C solute at the Σ9(221)[11̄0] STGB in fcc Ir, most favorable interstitial site, 1 solute per 0.89 nm² of boundary | r2SCAN (remark: this method missed its lab check) | impurity segregation energy, bulk Ir interstitial site as zero (negative = exothermic segregation): -1.74 eV